HSE06 on r²SCAN geometries predicts that an In atom (bonded to 6 O; 3.63 Å from the defect) at interstitial H (charge +1; as a hydroxyl; nearest metals In at 2.6 Å, In at 2.7 Å, Ga at 3.0 Å, Ga at 3.0 Å and Zn at 3.4 Å) in amorphous InGaZnO4 (remark: such values missed their lab check, which had only other elements; a learned potential made the glass) has a ¹¹⁵In C_Q of -127 MHz.